Simulation summary

Sn2PbSi5 in No. 6 by PET-OMat-S (machine-learned potential) -> bulk modulus 57 GPa
SnCu in P4/mmm, on the lattice of AlCu by DFT-PBE -> bulk modulus 299 GPa